transition-state theory on r2SCAN+rVV10 gives HfCl4 adsorbed on a full inhibitor layer of bis(dimethylamino)dimethylsilane (bound by SiMe2(NMe2)2 + H* → SiC4H12N* + C2H7N; 1.8 per nm²) on a-Al2O3 with an OH site density of 7.2 sites/nm² (surface cell area 1.11 nm²) (remark: not checked against measurements; one patch of a glass that a learned potential made; the slab has a lower form; with estimated vibrations) a log10 of the prefactor of molecular desorption in s⁻¹ (250 °C) of 17.0, a log10 of the rate constant of molecular desorption in s⁻¹ (150 °C) of 0.6, a log10 of the rate constant of molecular desorption in s⁻¹ (250 °C) of 3.8 and a log10 of the rate constant of molecular desorption in s⁻¹ (350 °C) of 5.9. transition-state theory on r2SCAN+rVV10 predicts that HfCl4 adsorbed on a full inhibitor layer of methanesulfonic acid (bound by MeSO3H → CH3SO3* + ½ H2; 6.1 per nm²), less one molecule per cell, on clean W(110) surface (surface cell area 1.48 nm²) (remark: not checked against measurements; with estimated vibrations) has a log10 of the prefactor of molecular desorption in s⁻¹ (250 °C) of 18.3. transition-state theory on r2SCAN+rVV10 gives H2 adsorbed on Si(100)-(2×1), with one H on each dimer atom, carrying the product of Ru(dmbd)(CO)3 → Ru(dmbd)(CO)2* + CO (1.18 nm² cell) (remark: not checked against measurements) a log10 of the prefactor of molecular desorption in s⁻¹ (250 °C) of 12.6, a log10 of the rate constant of molecular desorption in s⁻¹ (150 °C) of 12.8, a log10 of the rate constant of molecular desorption in s⁻¹ (250 °C) of 12.8, a log10 of the rate constant of molecular desorption in s⁻¹ (350 °C) of 12.8 and a log10 of the rate constant of molecular desorption in s⁻¹ (450 °C) of 12.7.